We ran PBEsol on HSE06 geometries on Nb on Hf's site next to Sr on Hf's site in monoclinic HfO2 in P21/c (charge 0, spin 1/2, about C1 symmetry, nucleus: Hf with 7 O at 2.03 to 2.28 Å, 3.89 Å from the atom with the most spin) (remark: this charge is never the stable one; the isotropic part lacks core polarization) and found that its isotropic ¹⁷⁷Hf hyperfine coupling a is 2.85 MHz and its axial ¹⁷⁷Hf hyperfine coupling b (A∥ = a + 2b) is 3.49 MHz. We ran DD-PBE0 on HSE06 geometries on a complex of nitrogen incorporated on the oxygen sublattice and fluorine incorporated on the oxygen sublattice (NO–FO) in Hf1 O4 Zr1 in Pc (polar orthorhombic phase, Hf and Zr in alternate (001) planes, charge +1, spin 1/2, on the O site with 1 Hf and 2 Zr at a mean 2.11 Å and the O site with 2 Hf and 1 Zr at a mean 2.11 Å, about C1 symmetry, nucleus: Hf with 5 O at 2.04 to 2.20 Å, 1 N at 2.17 Å and 1 F at 2.31 Å, 2.17 Å from the atom with the most spin) (remark: this charge is never the stable one; the isotropic part lacks core polarization) and found that its isotropic ¹⁷⁷Hf hyperfine coupling a is -16.8 MHz and its axial ¹⁷⁷Hf hyperfine coupling b (A∥ = a + 2b) is -0.72 MHz.